## β-gallium telluride, Be substitutional on Ga (Be$_{Ga}$), site fraction 1/16
rVV10 results
density of states within about 0.4 eV of the Fermi energy: 0.106 states/eV per atom